- tetragonal LuCoGa5 (#123), -2% [001] uniaxial strain: DFT-LDA volume per atom 15 Å3/atom